DFT results

When the reaction Cu(P(CH3)3)(Cp)* → Cu(P(CH3)3)* + (Cp)* on Al-terminated θ-CuAl2(001) precovered with 3.3 (Cp) per nm² (simulation cell of 1.83 nm² in the surface plane) is calculated with harmonic transition-state theory on rev-vdW-DF2 (remark: this method missed its lab check on clean surfaces' barriers; the barrier may be far too high, as the path may not begin at the reactant's lowest pose; the surface itself rearranges; the layer rearranges into a higher form than its reference, and a lower one may exist; the search may have missed a lower arrangement of the layer; may be too fast, as any rise to the separated fragments isn't counted), the log10 of the forward rate constant in s⁻¹ at 200 °C is 5.6, the log10 of the forward rate constant in s⁻¹ at 300 °C is 6.5 and the log10 of the forward rate constant in s⁻¹ at 400 °C is 7.1.